Simulation summary

With r²SCAN molecular dynamics, we obtain for the recoil ejection of O from the surface of (0001) surface of ruthenium, initially bare, with 5.3 oxygen atoms added per square nanometer (single trajectory, topmost O bonded to 3 Ru atoms of the slab and given 5.67 eV of kinetic energy along the outward normal, 0.76 nm² supercell, T = 0 K) a PE gain (t = 6.82 fs) of 1.55 eV, a PE gain (t = 15.82 fs) of 3.72 eV, a PE gain (t = 29.09 fs) of 4.61 eV, a PE gain (t = 43.62 fs) of 4.98 eV and a PE gain (t = 64.62 fs) of 5.24 eV.
Calculations on one impact of a neutral 25 eV He atom on rearranged form of amorphous Si3N4 with F and NH (incident along the normal, aimed at a point 0.1 Å from the highest Si atom, on a line that passes 0.69 Å from F 0.6 Å above the top and 0.10 Å from Si 0.8 Å below the top, slab at 0 K, depths below the host's highest atom, negative above it) with r²SCAN molecular dynamics (remark: one trajectory, not a mean; a learned potential made the glass) yield a PE gain (t = 11 fs) of 2.80 eV, a PE gain (t = 13.3 fs) of 4.43 eV, a PE gain (t = 23.9 fs) of 8.29 eV, a PE gain (t = 36.4 fs) of 7.34 eV, a PE gain (t = 44.9 fs) of 8.39 eV and a PE gain (t = 56.1 fs) of 9.68 eV.
Calculations on one impact of a neutral 50 eV Kr atom on bare monoclinic HfO2(-111) (incident along the normal, aimed at a point 0.1 Å from the highest Hf atom, on a line that passes 1.69 Å from O at the top and 0.10 Å from Hf 0.9 Å below the top, slab at 0 K, depths below the host's highest atom, negative above it) with r²SCAN molecular dynamics (remark: one trajectory, not a mean) yield a PE gain (t = 1.2 fs) of -0.03 eV, a PE gain (t = 7.3 fs) of -0.05 eV, a PE gain (t = 13.3 fs) of 0.06 eV, a PE gain (t = 19.4 fs) of 1.10 eV, a PE gain (t = 25.7 fs) of 8.81 eV and a PE gain (t = 33.2 fs) of 35.70 eV.
With r²SCAN molecular dynamics, we obtain for the recoil ejection of SiCl from the surface of α-cristobalite SiO₂(101) at a coverage of 4.9 Cl/nm² (39.05 eV of recoil energy imparted along the outward normal to the entire SiCl moiety, attached via 3 Si–O bonds with its Si lying 1.88 Å beneath the topmost atom, 1.63 nm² simulation cell, 0 K, single run) a PE gain (t = 40.3 fs) of 18.14 eV, a PE gain (t = 47.53 fs) of 19.48 eV, a PE gain (t = 53.98 fs) of 20.46 eV, a PE gain (t = 61.74 fs) of 21.12 eV and a PE gain (t = 68.58 fs) of 21.37 eV.